| compound | system | functional | remark | oxygen-17 quadrupolar coupling C_Q [MHz] |
|---|---|---|---|---|
| amorphous In-Ga-Zn oxide (In:Ga:Zn = 1:3:6) | O atom (bonded to 2 In and 2 Zn; 3.88 Å from the defect) at interstitial H (charge +1; as a hydroxyl; nearest metals Ga at 2.4 Å, Zn at 2.4 Å, Zn at 2.6 Å, Ga at 3.2 Å and Zn at 3.4 Å) | LAK on r²SCAN geometries | such values missed their lab check; a learned potential made the glass | -2.19 |
| amorphous InGaZnO4 of low density (5.53 g/cm³) | O atom (bonded to 2 Ga and 1 Zn; 3.55 Å from the defect) at an O vacancy holding one H (charge -1; as H on metal; the missing O was bonded to 2 In, 1 Ga and 1 Zn; nearest metals Zn at 1.6 Å, In at 2.0 Å, In at 2.7 Å, Ga at 3.3 Å and Zn at 3.4 Å) | LAK on r²SCAN geometries | such values missed their lab check; a learned potential made the glass; metals trap two of the electrons, and in HSE06 such forms are almost never as stable as charge +1; includes a lasting rearrangement of the glass | 5.57 |
| a-In–Ga–Zn–O with cation ratio In:Ga:Zn = 2:1:1 | O atom (bonded to 2 In and 2 Ga; to 1 In and 2 Ga without the defect; 2.58 Å from the defect) at interstitial H (charge -1; as H on metal; nearest metals Ga at 1.8 Å, In at 2.1 Å, Zn at 2.6 Å, Zn at 2.7 Å and In at 3.0 Å) | HSE06 on r²SCAN geometries | such values missed their lab check; a learned potential made the glass; usually not the lowest form at this charge | 4.44 |
| a-In-Zn-O (cation ratio In:Zn = 1:1) | O atom (bonded to 2 In and 2 Zn; 3.89 Å from the defect) at interstitial H (charge +1; as a hydroxyl; nearest metals In at 2.5 Å, In at 2.7 Å, In at 2.7 Å, Zn at 2.8 Å and Zn at 2.9 Å) | HSE06 on r²SCAN geometries | such values missed their lab check; a learned potential made the glass; includes a lasting rearrangement of the glass | 0.91 |
| a-In–Ga–Zn–O with cation ratio In:Ga:Zn = 4:1:1 | O atom (bonded to 1 Ga and 3 Zn; 2.57 Å from the defect) at interstitial H (charge -1; as H on metal; nearest metals Zn at 1.7 Å, Ga at 1.7 Å, Zn at 2.3 Å, Zn at 2.7 Å and Ga at 3.1 Å) | LAK on r²SCAN geometries | such values missed their lab check; a learned potential made the glass; usually not the lowest form at this charge | -1.50 |
| a-Ga-Zn-O (cation ratio Ga:Zn = 1:5) | O atom (bonded to 4 Zn; 3.14 Å from the defect) at an O vacancy holding one H (charge -1; as H on metal; the missing O was bonded to 4 Zn; nearest metals Zn at 1.8 Å, Zn at 1.8 Å, Zn at 2.2 Å, Zn at 2.7 Å and Zn at 3.3 Å) | HSE06 on r²SCAN geometries | such values missed their lab check; a learned potential made the glass; metals trap two of the electrons, and in HSE06 such forms are almost never as stable as charge +1 | -3.44 |
| a-In–Ga–Zn–O with cation ratio In:Ga:Zn = 2:2:1 | O atom (bonded to 3 In and 1 Ga; to 2 In and 1 Ga without the defect; 2.56 Å from the defect) at interstitial H (charge -1; as a hydroxyl; nearest metals Ga at 2.4 Å, In at 2.6 Å, In at 2.7 Å, In at 3.2 Å and In at 3.2 Å) | LAK on r²SCAN geometries | such values missed their lab check; a learned potential made the glass; metals trap two of the electrons, and in HSE06 such forms are almost never as stable as charge +1; includes a lasting rearrangement of the glass; the sign means little, as η is near 1 | -4.68 |
| a-In–Ga–Zn–O with cation ratio In:Ga:Zn = 3:1:2 | O atom (bonded to 2 In and 1 Zn at 1.88 to 2.07 Å), quenched, defect-free, sample ID 4 | HSE06 on r²SCAN geometries | such values missed their lab check; a learned potential made the glass | 5.35 |